With HSE06 hybrid DFT, we obtain for Ba(SCN)2 in C2/c a total magnetic moment per atom of 0.0 μB/atom. Calculations on BiGaO$_3$ in No. 161 with r2SCAN+rVV10 yield a total magnetic moment per atom of 0.0 μB/atom. Calculations on Ca$_2$GaSe$_4$ in No. 14 with r2SCAN+rVV10 yield a total magnetic moment per atom of 0.0 μB/atom. Calculations on Au$_2$Pd$_8$Y in No. 12 with r2SCAN meta-GGA yield a total magnetic moment per atom of 0.0 μB/atom. With DFT (PBEsol), we obtain for Ta3Ge in P42/n a total magnetic moment per atom of 0.0 μB/atom. With r2SCAN meta-GGA, we obtain for CrLa$_{17}$O$_{36}$Sc$_6$ in No. 1 (remark: the magnetic order is undecided) a total magnetic moment per atom of 0.1 μB/atom. Calculations on ordered AlAs$_{0.5}$P$_{0.5}$ in No. 115 with HSE06 hybrid DFT yield a total magnetic moment per atom of 0.0 μB/atom. Calculations on CHf$_3$Sb in No. 63 with r2SCAN meta-GGA yield a total magnetic moment per atom of 0.0 μB/atom. With r2SCAN meta-GGA, we obtain for AsB$_{24}$Ti$_{11}$ in No. 166 a total magnetic moment per atom of 0.0 μB/atom. Calculations on Ca24Co5CrO36 in P-3 with r2SCAN+U (remark: the magnetic order is undecided) yield a total magnetic moment per atom of 0.0 μB/atom. Calculations on Mg7Hg4Zn4SnS16 in I-4 with r2SCANh yield a total magnetic moment per atom of 0.0 μB/atom. With r2SCAN+rVV10, we obtain for AsSb$_3$Te$_6$ in No. 26 a total magnetic moment per atom of 0.0 μB/atom. Calculations on zinc-blende AlSb with DFT-LDA yield a total magnetic moment per atom of 0.0 μB/atom. With r2SCAN meta-GGA, we obtain for BaNd$_2$O$_5$Zn in No. 140 (remark: 4f moments left out) a total magnetic moment per atom of 0.0 μB/atom. With r2SCAN+rVV10, we obtain for Pt$_3$Sc$_2$Ti in No. 71 a total magnetic moment per atom of 0.0 μB/atom. With r2SCANh, we obtain for ordered Zr$_{0.0625}$Ti$_{0.9375}$S$_2$ in No. 166 a total magnetic moment per atom of 0.0 μB/atom. With r2SCAN+U, we obtain for Ba$_{16}$Co$_{15}$O$_{48}$V in No. 2 (remark: the magnetic order is undecided) a total magnetic moment per atom of 0.0 μB/atom. With r2SCAN meta-GGA, we obtain for Au2Cd3 in R-3m a total magnetic moment per atom of 0.0 μB/atom. With r2SCANh, we obtain for Mg$_{16}$O$_{48}$Sn$_{15}$Ti in No. 146 a total magnetic moment per atom of 0.0 μB/atom. Calculations on Sc$_2$Te in No. 129 with r2SCAN+rVV10 (remark: the magnetic order is undecided) yield a total magnetic moment per atom of 0.0 μB/atom. Calculations on Fe11Pt5 in P4/mmm with r2SCAN meta-GGA yield a total magnetic moment per atom of 2.2 μB/atom. With r2SCAN meta-GGA, we obtain for PrSiS3 in #14 (remark: 4f moments left out) a total magnetic moment per atom of 0.0 μB/atom. Calculations on Li24TiNb7O32 in Cm with r2SCAN meta-GGA (remark: the magnetic order is undecided) yield a total magnetic moment per atom of 0.0 μB/atom. With r2SCAN meta-GGA, we obtain for Hf$_{15}$O$_{32}$Re in No. 1 (remark: the magnetic order is undecided) a total magnetic moment per atom of 0.0 μB/atom. With r2SCAN meta-GGA, we obtain for Al$_5$Ir$_3$La$_2$ in No. 72 a total magnetic moment per atom of 0.0 μB/atom. With r2SCAN+U, we obtain for O$_3$SrV in No. 127 a total magnetic moment per atom of 0.0 μB/atom. Calculations on BaCeO3 in Pm-3m with r2SCAN+rVV10 yield a total magnetic moment per atom of 0.0 μB/atom. With r2SCAN meta-GGA, we obtain for MgPt$_6$Ta in No. 225 a total magnetic moment per atom of 0.0 μB/atom. Calculations on Ge$_8$Ni$_3$Rh in No. 221 with r2SCAN meta-GGA yield a total magnetic moment per atom of 0.0 μB/atom. Calculations on BaEuF5 in C2/c with r2SCAN meta-GGA (remark: the magnetic order is undecided) yield a total magnetic moment per atom of 0.0 μB/atom. Calculations on ErPSe4 in P-1 with r2SCAN+D4 (remark: 4f moments left out) yield a total magnetic moment per atom of 0.0 μB/atom. Calculations on Ga$_8$KMg$_3$ in No. 156 with r2SCAN meta-GGA yield a total magnetic moment per atom of 0.0 μB/atom.